Simulation summary

Compound, Space group, Case, Method, Result
trigonal ScMgAu2Zn2 intermetallic, "P-3m1, no. 164", "(10-10) surface plane, AuZn-terminated, with ScMg beneath", r2SCAN meta-GGA, outward relaxation of surface Zn atoms relative to the slab center 0.01 angstrom; outward relaxation of surface Au atoms relative to the slab center -0.12 angstrom
(01-12) rhombohedral thallium yttrium telluride TlYTe2 surface, "R-3m, no. 166", "Te-terminated, with TlY beneath", r2SCAN+rVV10, outward relaxation of surface Te atoms relative to the slab center 0.00 angstrom
cubic Tm3Ni6Al2 intermetallic, "Im-3m, no. 229", "(211) surface plane, terminated by a half layer of Al, with Tm beneath", r2SCAN meta-GGA, outward relaxation of surface Al atoms relative to the slab center -0.09 angstrom
(001) orthorhombic K2VO2F3 surface, "Pnma, no. 62", "K-terminated, with F beneath", r2SCAN meta-GGA, outward relaxation of surface K atoms relative to the slab center -0.20 angstrom
(11-20) rhombohedral lanthanum gallate surface, -, "terminated by 2 O, with O beneath", r2SCAN meta-GGA, outward relaxation of surface O atoms relative to the slab center -0.22 angstrom
(111) orthorhombic sodium nickel hydride Na3NiH5 surface, "Cmcm, no. 63", "Na-terminated, with Na and 2 H beneath", r2SCAN meta-GGA, outward relaxation of surface Na atoms relative to the slab center -0.38 angstrom
hexagonal La6NiGa2 intermetallic, "P-62m, no. 189", "(10-10) surface plane, La-terminated, with Ga beneath", r2SCAN meta-GGA, outward relaxation of surface La atoms relative to the slab center 0.08 angstrom
(201) orthorhombic nickel oxide Ni3O4 surface, "Cmmm, no. 65", "O-terminated, with Ni3O2 beneath", r2SCAN+U, outward relaxation of surface O atoms relative to the slab center 0.02 angstrom
(100) pyrite copper ditelluride surface, -, "Te-terminated, with Cu beneath", r2SCAN meta-GGA, outward relaxation of surface Te atoms relative to the slab center 0.06 angstrom
(110) orthorhombic dysprosium nickel boride Dy2Ni3B6 surface, "Cmmm, no. 65", "terminated by 2 B, with Dy beneath", r2SCAN meta-GGA, outward relaxation of surface B atoms relative to the slab center -0.16 angstrom
(001) tetragonal strontium rhodium nitride Sr2RhN surface, "P4/mmm, no. 123", "terminated by a half layer of Rh, with Sr2N beneath", r2SCAN+rVV10, outward relaxation of surface Rh atoms relative to the slab center -0.09 angstrom
AgCu2PS4, Pmn21, "(110) surface, ending in AgS over CuS", r2SCAN meta-GGA, outward relaxation of surface S atoms relative to the slab center 0.07 angstrom; outward relaxation of surface Ag atoms relative to the slab center -0.48 angstrom
tetragonal YHfRh2 intermetallic, "P4/mmm, no. 123", "(001) surface plane, terminated by a half layer of Y, with Rh beneath", r2SCAN meta-GGA, outward relaxation of surface Y atoms relative to the slab center -0.34 angstrom
orthorhombic Ho3Ag4Sn4 intermetallic, "Immm, no. 71", "(121) surface plane, Ag-terminated, with Sn beneath", r2SCAN meta-GGA, outward relaxation of surface Ag atoms relative to the slab center -0.24 angstrom
monoclinic BaBiO3, C2/m, "(001) surface, ending in half a plane of Bi over 2 O", r2SCAN meta-GGA, outward relaxation of surface Bi atoms relative to the slab center -0.14 angstrom
orthorhombic Th3In5 intermetallic, "Cmcm, no. 63", "(110) surface plane, In-terminated, with In and 2 Th beneath", r2SCAN meta-GGA, outward relaxation of surface In atoms relative to the slab center 0.04 angstrom
(100) orthorhombic lanthanum chromite surface, "Pnma, no. 62", "terminated by 2 O, with La beneath", r2SCAN+U, outward relaxation of surface O atoms relative to the slab center -0.27 angstrom
CuAu2F8, P21/c, "(010) surface, ending in F over Au", r2SCAN meta-GGA, outward relaxation of surface F atoms relative to the slab center 0.62 angstrom
cubic W3Al intermetallic, "Pm-3n, no. 223", "(110) surface plane, terminated by a half layer of Al, with W beneath", r2SCAN meta-GGA, outward relaxation of surface Al atoms relative to the slab center -0.10 angstrom
kravtsovite (PdAg2S), -, "(100) surface plane, Ag-terminated, with PdS beneath", r2SCAN meta-GGA, outward relaxation of surface Ag atoms relative to the slab center -0.29 angstrom
(100) B1 silver fluoride surface, -, "AgF-terminated, with AgF beneath", r2SCAN meta-GGA, outward relaxation of surface Ag atoms relative to the slab center -0.08 angstrom; outward relaxation of surface F atoms relative to the slab center 0.06 angstrom
(021) orthorhombic lanthanum yttrium telluride LaYTe3 surface, "Cmcm, no. 63", "terminated by a half layer of Y, with Te beneath", r2SCAN+rVV10, outward relaxation of surface Y atoms relative to the slab center -1.42 angstrom
(100) monoclinic BiMnGeO5 surface, "C2/c, no. 15", "O-terminated, with O and BiMnGeO beneath", r2SCAN+U, outward relaxation of surface O atoms relative to the slab center -0.23 angstrom
(001) tetragonal copper titanium selenide Cu4TiSe4 surface, "I-42m, no. 121", "terminated by a half layer of Cu, with 2 Se beneath", r2SCAN meta-GGA, outward relaxation of surface Cu atoms relative to the slab center -0.26 angstrom